DFT results

Compound  Symmetry  Theory  Result
chalcopyrite LiGaSe₂  -  HISS  harmonic average of the effective mass of holes over crystal directions 0.465 m0; Voigt–Reuss–Hill shear modulus 21.04 GPa; E_VRH 54.14 GPa; elastic modulus C11 60.99 GPa; elastic modulus C12 26.30 GPa; elastic modulus C13 36.70 GPa
monoclinic Ag₄Ge₂S₄TeSe  Cm  r2SCAN  E_form -0.26 eV/atom